When NH3 adsorbed on NH-precovered Rh(111) with 6.0 NH per nm² (1.01 nm² cell) is calculated with rev-vdW-DF2, the minimum adsorbate–surface N–Rh distance is 2.16 angstrom and the d(N–H) in the adsorbate is 1.02 angstrom.